* ZnO, vacancy–In complex (VZn–InZn), charge +1, spin 1, about Cs symmetry, nucleus: Zn with 4 O at 1.94 to 2.00 Å, 2.0 Å from the atom with the most spin, mean of 2 alike, the higher in isotropic coupling's size of 2 such: PBEsol on HSE06 geometries quadrupole coupling eQVzz/h of ⁶⁷Zn 11.9 MHz, net spin on the atom (in its Voronoi cell) 0.018 electrons